formula; space group; system; method; result
BaBi3O4SeCl; P4/nmm; -; Meep, on r2SCAN with the gap of HSE06; "wire grid polariser extinction ratio (ER) at 248 nm 32.5 dB; optical transmittance of the wire grid at a wavelength of 248 nm 44 %"
Sn₃Os₄Ru₄W₁₂Ta₄Ti₃; Cmmm; -; Meep, on r2SCAN; wire grid polariser extinction ratio (ER) at 248 nm 35.9 dB
LaWB4; Pbam; -; Meep, on r2SCAN with the gap of HSE06; "wire grid polariser extinction ratio (ER) at 248 nm 38.6 dB; optical transmittance of the wire grid at a wavelength of 248 nm 42 %"
Bi₆Ba₂O₈Se₃; P4̄m2; gap: HSE06, wavelength: 248, period: 100, width: 30, height: 150; Meep, on r2SCAN with the gap of HSE06; "wire grid polariser extinction ratio (ER) at 248 nm 31.4 dB; optical transmittance of the wire grid at a wavelength of 248 nm 44 %"